Calculated properties

A (010) slab of Ta3O6N (space group No. 8) (Ta3O6N termination above Ta3O6N) was studied in DFT (r2SCAN), where its surface energy σ equals 1.09 J/m^2.
Within DFT (r2SCAN), the (0001) surface of Hf2GaC (space group P63/mmc) (ending in Hf over C and, on the other side, ending in Ga over Hf) is found to have an avg. surface energy γs of 2.20 J/m^2 and a mean direction-averaged surface stress (tensile positive) of 2.9 N/m.